{"formula": "Co3Ag3Cu3InPd2", "sg": "P3m1", "xc": "MS2", "magnetic moment per atom [μ_B/atom]": 0.46}